Calculated properties

compound; space group; system; functional; remark; result
Fe4Pt2Pd2Ni; -; (100)-oriented film, about 11 Å thick (on the ordered crystal's own axes), with Mn for the outermost Pd; hybrid DFT (HSE06); -; "DOS within ~0.2 eV of E_F 0.269 states/eV per atom; spin polarisation near the Fermi level -22.79 %; largest single-site spin moment (m_max) 4.221 Bohr magnetons"
La2Pd2Sn (1 0 0) surface; P4/mbm; 15.6 Å film; DFT (r2SCAN); -; DOS within ~0.2 eV of E_F 0.553 states/eV per atom
YZn2Ga (10-10) surface; P63/mmc; 7.4 Å film; DFT (r2SCAN); -; DOS within ~0.2 eV of E_F 0.441 states/eV per atom
YCo2Si2; I4/mmm; -; rev-vdW-DF2; -; DOS within ~0.2 eV of E_F 0.584 states/eV per atom
CuSe2 (11-20) surface; P63/mmc; 9.5 Å film; hybrid DFT (HSE06); -; DOS within ~0.2 eV of E_F 0.420 states/eV per atom
CaBe2Ge2-type ThCo2P2 (1 0 0) surface; -; 8.0 Å film; DFT-PBEsol; -; "DOS within ~0.2 eV of E_F 0.737 states/eV per atom; largest single-site spin moment (m_max) 0.000 Bohr magnetons"
Y3Ag2Al; P-3m1; -; DFT-PBEsol; -; "DOS within ~0.2 eV of E_F 0.768 states/eV per atom; VRH shear modulus G 27.75 GPa; polycrystalline Young's modulus (Hill) 73.87 GPa; elastic stiffness coefficient c11 112.0 GPa; elastic stiffness coefficient c12 61.12 GPa; elastic stiffness coefficient c13 45.20 GPa"
Sr2Ir2Sn; C2/c; -; DFT (r2SCAN); -; DOS within ~0.2 eV of E_F 0.214 states/eV per atom
Y3NiAl3Ge2; P-62m; (10-10) surface, 11.9 Å film; HSE12s; -; DOS within ~0.2 eV of E_F 0.228 states/eV per atom
ScRuNiZn; F-43m; (110) surface, 6.4 Å film; HISS; -; DOS within ~0.2 eV of E_F 0.493 states/eV per atom
Cr6Rh5Pt (0 0 1) surface; Immm; 11.2 Å film; DFT (LDA); doubtful; "DOS within ~0.2 eV of E_F 1.214 states/eV per atom; spin polarisation near the Fermi level 13.37 %"
CaPdAgSi2 (1 0 0) surface; I-4m2; 4.2 Å film; DFT (r2SCAN); doubtful; DOS within ~0.2 eV of E_F 0.374 states/eV per atom